Simulation summary

crystal; symmetry; functional; remark; incompressibility [GPa]
In2AlNSb2; I-4m2; GGA-PBEsol; doubtful: the cell is unstable against strain in DFT; 60
Sc2RuP; Amm2; GGA-PBEsol; -; 122